AgAuGa2Se4 (I-4), Na substituting for Ag, 1 in 5 by r2SCAN meta-GGA => substitution energy E_sub -1.76 eV